Simulation summary

[PBEsol] VCrPt6 (space group P4/mmm, No. 123), +0.75% (001) biaxial strain: theoretical energy gap = 0.00 eV
[r²SCAN] Pb3MgSe4 (space group R-3m, No. 166), +0.75% [1-100] uniaxial strain: directional harmonic mean hole mass ⟨1/mh*⟩⁻¹ = 0.177 m₀, strain-induced change in total energy = 0.259 meV atom⁻¹, uniaxial normal stress (compression negative) = 0.430 GPa
[PBEsol] FeSn5 (space group I4/mcm, No. 140): wavenumber of the lowest-lying optical phonon at the Brillouin zone centre (negative if imaginary) = 39.29 1/cm
[PBEsol] Fe4CoPd2Ni (space group I4/mmm, No. 139), +2.4% (001) biaxial strain: strain-induced change in total energy = 9.664 meV atom⁻¹, mean in-plane stress σ∥ (positive = tensile) = 5.049 GPa